Calculated properties

CHCHC(O)CHCCHC* fragmentation step giving CCHCCHCO* + C2H2* on an Ni(111) slab / harmonic transition-state theory on rev-vdW-DF2 (remark: this method missed its lab check on barriers) / log10 of the forward rate constant in s⁻¹ at 200 °C 7.2 / log10 of the forward rate constant in s⁻¹ at 300 °C 8.2 / log10 of the forward rate constant in s⁻¹ at 400 °C 9.0 / lg(k_rev/s⁻¹) at 300 °C, site-normalised, unit coverages 3.9
free-standing (110) film of 5 cation layers cut from zinc blende (F-43m) AlN, indexed on a 4.4 × 4.4 × 4.4 Å cell, bare / one-shot HSE06 on r²SCAN+rVV10 orbitals and geometries (remark: this method missed its lab check; the k-mesh can miss a band edge) / ionisation energy from the bulk band edge (mean of both faces) 7.16 eV
an isolated pair of neutral O and Ir atoms, lowest electronic state found, relative to the separate atoms / scalar-relativistic CCSD(T) (remark: not checked against measurements; lacks spin-orbit coupling, which matters here) / V(r = 1.4 Å) -1.361 eV / V(r = 1.5 Å) -3.564 eV
OH-functionalized 4H-SiC(0001) with one group on each top-layer Si atom, reaction O-H* + Ru(EtCp)2 → O-Ru(EtCp)* + EtCpH (Ru(EtCp)2 = bis(ethylcyclopentadienyl)ruthenium), 0.98 nm² cell / r²SCAN+rVV10 (remark: crowded by its periodic images; on the hexagonally stacked one of this polytype's two terraces; the saddle covers only part of the step) / ZPE correction to the transition-state energy, relative to the separated reactants 0.04 eV